First-principles data

| crystal | space group | system | functional | remark | density of states within about 0.2 eV of the Fermi level [states/eV per atom] |
|---|---|---|---|---|---|
| C40 TaSi$_{2}$ | - | - | DFT-PBEsol | - | 0.339 |
| PdAu2 | I4/mmm | (001) surface, 18.1 Å film | DFT (r2SCAN) | doubtful: the k-mesh, or the interpolation on it, may be too coarse | 0.365 |